First-principles data

r2SCAN+rVV10 predicts that Ba$_{5}$P$_{2}$O$_{2}$ (Fmmm) has a minimum barium–oxygen bond distance d$_{min}$ of 2.54 angstrom and a minimum barium–phosphorus bond distance d$_{min}$ of 3.16 angstrom.
r²SCAN gives La3Pd5 (P-62m) a minimum Pd–Pd interatomic distance of 2.84 angstrom and a minimum lanthanum–palladium bond distance d$_{min}$ of 3.00 angstrom.